DFT results

Compound  System  Method  Remark  Energy of the segregated solute minus that of the solute on a substitutional site in bulk Cu [eV]
Sc solute atom in the Σ9 (221)/[1-10] symmetric tilt GB of face-centred cubic Cu  substituting for Cu 0.5 Å from the boundary plane, one solute atom per 0.77 nm²  DFT (r2SCAN)  this method missed its lab check  0.08